[PBEsol] Sc4Zr2Cr2ON [#139]: N(E) within ~0.2 eV of E_F = 0.907 states/eV per atom, DOS spin polarization near E_F = 1.12 %, maximum local spin moment = 3.228 μ_B
[DD-RSH-CAM] Li2H4O2BrI [#25], [001] axis strained uniaxially by -1%: calculated band gap E_g = 6.54 eV